Computed values

Compound; Space group; Case; Theory; Result
WMoGeSi₃; P4mm, #99; (110) face, film 6.8 angstroms in thickness; DFT (PBEsol); "⟨dNN⟩ 2.538 Å; film thickness (nucleus to nucleus) 4.988 Å; minimum atomic pair distance r_min 2.492 Å"
TiSiO₄; Pmn2₁, #31; (100) face, film 8.5 angstroms in thickness; DFT (PBE); "⟨dNN⟩ 1.745 Å; film thickness (nucleus to nucleus) 7.530 Å; minimum atomic pair distance r_min 1.657 Å"
WC-type TaN; -; (112̄0) face, film 10.2 angstroms in thickness; DFT (PBEsol); "⟨dNN⟩ 2.156 Å; film thickness (nucleus to nucleus) 8.606 Å; minimum atomic pair distance r_min 2.049 Å"
InGaN2; -; (11-20) film, about 8 Å thick (on the ordered crystal's own axes), with Bi for the outermost In; DFT (PBEsol); "⟨dNN⟩ 1.969 Å; thickness excluding van der Waals radii 7.469 Å; minimum distance d_min from a substitution site to any atom in the rest of the slab 2.173 Å"
GaInAsSb; R3m, #160; (112̄0) face, film 8.6 angstroms in thickness; DFT (PBEsol); "⟨dNN⟩ 2.538 Å; film thickness (nucleus to nucleus) 7.106 Å; minimum atomic pair distance r_min 2.422 Å"
AlBNP; P3m1, #156; (112̄0) face, film 4.8 angstroms in thickness; DFT (PBE); "⟨dNN⟩ 1.689 Å; film thickness (nucleus to nucleus) 3.619 Å; minimum atomic pair distance r_min 1.412 Å"
Ta₂VS₆; -; free-standing 2D crystal; DFT (PBEsol); "⟨dNN⟩ 2.387 Å; thickness excluding van der Waals radii 3.061 Å; a 5.624 Å; average distance between Ta and its 6 nearest neighbours 2.446 Å; average distance between V and its 6 nearest neighbours 2.370 Å"
Mo₂S₃Te; Cm, #8; free-standing 2D crystal, number of layers: 2; r²SCAN+D3(BJ); "⟨dNN⟩ 2.447 Å; thickness excluding van der Waals radii 10.57 Å; mean interlayer d-spacing 6.564 Å"
MgHgZn3S5; R3m; (11-20) surface, 7.8 Å film; DFT (PBEsol); "⟨dNN⟩ 2.306 Å; film thickness (nucleus to nucleus) 6.781 Å; minimum atomic pair distance r_min 2.243 Å"
CdZnSe₂; R3m, #160; (112̄0) face, film 4.2 angstroms in thickness; DFT (PBE); "⟨dNN⟩ 2.454 Å; film thickness (nucleus to nucleus) 2.712 Å; minimum atomic pair distance r_min 2.396 Å"
MgZnF4; P-421m; (100) surface, 7.1 Å film; DFT (PBE); "⟨dNN⟩ 1.975 Å; film thickness (nucleus to nucleus) 6.811 Å; minimum atomic pair distance r_min 1.937 Å"
HfTa2Si6; C222; (001) surface, 19.9 Å film; DFT (PBEsol); "⟨dNN⟩ 2.588 Å; film thickness (nucleus to nucleus) 17.88 Å; minimum atomic pair distance r_min 2.551 Å"